Calculated properties

crystal, system, theory, remark, result
gaseous pyridazine, -, binary-encounter-Bethe (BEB) theory on G0W0 levels//ωB97X-D3(BJ), not checked against measurements, electron collisional ionisation rate coefficient in a Maxwellian plasma with kT_e = 2 eV 2.9e-16 m³/s; electron collisional ionisation rate coefficient in a Maxwellian plasma with kT_e = 3 eV 2.3e-15 m³/s; electron collisional ionisation rate coefficient in a Maxwellian plasma with kT_e = 5 eV 1.5e-14 m³/s; electron collisional ionisation rate coefficient in a Maxwellian plasma with kT_e = 10 eV 8.1e-14 m³/s
gaseous VOBr2, name: dibromooxovanadium, binary-encounter-Bethe (BEB) theory on G0W0 levels//ωB97X-D3(BJ), not checked against measurements, electron collisional ionisation rate coefficient in a Maxwellian plasma with kT_e = 2 eV 3e-16 m³/s; electron collisional ionisation rate coefficient in a Maxwellian plasma with kT_e = 3 eV 2.8e-15 m³/s; electron collisional ionisation rate coefficient in a Maxwellian plasma with kT_e = 5 eV 1.9e-14 m³/s; electron collisional ionisation rate coefficient in a Maxwellian plasma with kT_e = 10 eV 9.5e-14 m³/s
gaseous CaS, name: calcium monosulfide, binary-encounter-Bethe (BEB) theory on G0W0 levels//ωB97X-D3(BJ), not checked against measurements, electron collisional ionisation rate coefficient in a Maxwellian plasma with kT_e = 2 eV 4.8e-15 m³/s; electron collisional ionisation rate coefficient in a Maxwellian plasma with kT_e = 3 eV 1.9e-14 m³/s; electron collisional ionisation rate coefficient in a Maxwellian plasma with kT_e = 5 eV 6.4e-14 m³/s; electron collisional ionisation rate coefficient in a Maxwellian plasma with kT_e = 10 eV 1.8e-13 m³/s
gaseous Bi(OMe)3, name: trimethoxobismuth, binary-encounter-Bethe (BEB) theory on Hartree-Fock orbitals with an ωB97M-V threshold, not checked against measurements, electron collisional ionisation rate coefficient in a Maxwellian plasma with kT_e = 2 eV 3.4e-16 m³/s; electron collisional ionisation rate coefficient in a Maxwellian plasma with kT_e = 3 eV 2.9e-15 m³/s; electron collisional ionisation rate coefficient in a Maxwellian plasma with kT_e = 5 eV 2e-14 m³/s
gaseous PdCpH, name: (cyclopentadienyl)hydridopalladium, binary-encounter-Bethe (BEB) theory on G0W0 levels//ωB97X-D3(BJ), not checked against measurements, electron collisional ionisation rate coefficient in a Maxwellian plasma with kT_e = 2 eV 1.1e-15 m³/s; electron collisional ionisation rate coefficient in a Maxwellian plasma with kT_e = 3 eV 6.5e-15 m³/s; electron collisional ionisation rate coefficient in a Maxwellian plasma with kT_e = 5 eV 3.4e-14 m³/s; electron collisional ionisation rate coefficient in a Maxwellian plasma with kT_e = 10 eV 1.5e-13 m³/s
gaseous MoFCl4, name: tetrachlorofluoromolybdenum, binary-encounter-Bethe (BEB) theory on G0W0 levels//ωB97X-D3(BJ), not checked against measurements, electron collisional ionisation rate coefficient in a Maxwellian plasma with kT_e = 2 eV 3.3e-16 m³/s; electron collisional ionisation rate coefficient in a Maxwellian plasma with kT_e = 3 eV 3.2e-15 m³/s; electron collisional ionisation rate coefficient in a Maxwellian plasma with kT_e = 5 eV 2.4e-14 m³/s; electron collisional ionisation rate coefficient in a Maxwellian plasma with kT_e = 10 eV 1.3e-13 m³/s
gaseous tBuCHO, "name: 2,2-dimethylpropanal", binary-encounter-Bethe (BEB) theory on G0W0 levels//ωB97X-D3(BJ), not checked against measurements, electron collisional ionisation rate coefficient in a Maxwellian plasma with kT_e = 2 eV 1.9e-16 m³/s; electron collisional ionisation rate coefficient in a Maxwellian plasma with kT_e = 3 eV 2e-15 m³/s; electron collisional ionisation rate coefficient in a Maxwellian plasma with kT_e = 5 eV 1.5e-14 m³/s; electron collisional ionisation rate coefficient in a Maxwellian plasma with kT_e = 10 eV 9.2e-14 m³/s
gaseous AsO2(OH), name: hydroxodioxoarsenic, binary-encounter-Bethe (BEB) theory on G0W0 levels//ωB97X-D3(BJ), not checked against measurements, electron collisional ionisation rate coefficient in a Maxwellian plasma with kT_e = 2 eV 6.8e-17 m³/s; electron collisional ionisation rate coefficient in a Maxwellian plasma with kT_e = 3 eV 8.1e-16 m³/s; electron collisional ionisation rate coefficient in a Maxwellian plasma with kT_e = 5 eV 6.9e-15 m³/s; electron collisional ionisation rate coefficient in a Maxwellian plasma with kT_e = 10 eV 4.4e-14 m³/s
gaseous Sn(MeCp)2, name: bis(methylcyclopentadienyl)tin, binary-encounter-Bethe (BEB) theory on Hartree-Fock orbitals with an ωB97M-V threshold, not checked against measurements, electron collisional ionisation rate coefficient in a Maxwellian plasma with kT_e = 2 eV 2e-15 m³/s; electron collisional ionisation rate coefficient in a Maxwellian plasma with kT_e = 3 eV 1.1e-14 m³/s; electron collisional ionisation rate coefficient in a Maxwellian plasma with kT_e = 5 eV 5.7e-14 m³/s; electron collisional ionisation rate coefficient in a Maxwellian plasma with kT_e = 10 eV 2.5e-13 m³/s
gaseous Hf(NMe2)3, name: tris(dimethylamido)hafnium, binary-encounter-Bethe (BEB) theory on G0W0 levels//ωB97X-D3(BJ), not checked against measurements, electron collisional ionisation rate coefficient in a Maxwellian plasma with kT_e = 2 eV 3e-15 m³/s; electron collisional ionisation rate coefficient in a Maxwellian plasma with kT_e = 3 eV 1.4e-14 m³/s; electron collisional ionisation rate coefficient in a Maxwellian plasma with kT_e = 5 eV 6.1e-14 m³/s; electron collisional ionisation rate coefficient in a Maxwellian plasma with kT_e = 10 eV 2.6e-13 m³/s
gaseous WOF4(NHMe2), name: (dimethylamine)tetrafluorooxotungsten, binary-encounter-Bethe (BEB) theory on G0W0 levels//ωB97X-D3(BJ), not checked against measurements, electron collisional ionisation rate coefficient in a Maxwellian plasma with kT_e = 2 eV 1e-16 m³/s; electron collisional ionisation rate coefficient in a Maxwellian plasma with kT_e = 3 eV 1.4e-15 m³/s; electron collisional ionisation rate coefficient in a Maxwellian plasma with kT_e = 5 eV 1.3e-14 m³/s; electron collisional ionisation rate coefficient in a Maxwellian plasma with kT_e = 10 eV 9.1e-14 m³/s
gaseous ZrI, name: zirconium monoiodide, binary-encounter-Bethe (BEB) theory on G0W0 levels//ωB97X-D3(BJ), not checked against measurements; a ground state's spin is unsure, electron collisional ionisation rate coefficient in a Maxwellian plasma with kT_e = 2 eV 2.3e-15 m³/s; electron collisional ionisation rate coefficient in a Maxwellian plasma with kT_e = 3 eV 1.1e-14 m³/s; electron collisional ionisation rate coefficient in a Maxwellian plasma with kT_e = 5 eV 4.4e-14 m³/s; electron collisional ionisation rate coefficient in a Maxwellian plasma with kT_e = 10 eV 1.5e-13 m³/s
gaseous Ru(PhEt), name: (ethylbenzene)ruthenium, binary-encounter-Bethe (BEB) theory on Hartree-Fock orbitals with an ωB97M-V threshold, not checked against measurements, electron collisional ionisation rate coefficient in a Maxwellian plasma with kT_e = 2 eV 2.8e-15 m³/s; electron collisional ionisation rate coefficient in a Maxwellian plasma with kT_e = 3 eV 1.3e-14 m³/s
gaseous AlMe(NH2), name: amido(methyl)aluminium, binary-encounter-Bethe (BEB) theory on G0W0 levels//ωB97X-D3(BJ), not checked against measurements, electron collisional ionisation rate coefficient in a Maxwellian plasma with kT_e = 2 eV 6.4e-16 m³/s; electron collisional ionisation rate coefficient in a Maxwellian plasma with kT_e = 3 eV 3.7e-15 m³/s; electron collisional ionisation rate coefficient in a Maxwellian plasma with kT_e = 5 eV 1.9e-14 m³/s; electron collisional ionisation rate coefficient in a Maxwellian plasma with kT_e = 10 eV 8.1e-14 m³/s
gaseous SiCp, name: (cyclopentadienyl)silicon, binary-encounter-Bethe (BEB) theory on G0W0 levels//ωB97X-D3(BJ), not checked against measurements, electron collisional ionisation rate coefficient in a Maxwellian plasma with kT_e = 2 eV 1.8e-15 m³/s; electron collisional ionisation rate coefficient in a Maxwellian plasma with kT_e = 3 eV 8.3e-15 m³/s; electron collisional ionisation rate coefficient in a Maxwellian plasma with kT_e = 5 eV 3.6e-14 m³/s; electron collisional ionisation rate coefficient in a Maxwellian plasma with kT_e = 10 eV 1.4e-13 m³/s
gaseous ZnMe(iPr), name: isopropyl(methyl)zinc, binary-encounter-Bethe (BEB) theory on G0W0 levels//ωB97X-D3(BJ), not checked against measurements, electron collisional ionisation rate coefficient in a Maxwellian plasma with kT_e = 2 eV 4.3e-16 m³/s; electron collisional ionisation rate coefficient in a Maxwellian plasma with kT_e = 3 eV 3.3e-15 m³/s; electron collisional ionisation rate coefficient in a Maxwellian plasma with kT_e = 5 eV 2.1e-14 m³/s; electron collisional ionisation rate coefficient in a Maxwellian plasma with kT_e = 10 eV 1.1e-13 m³/s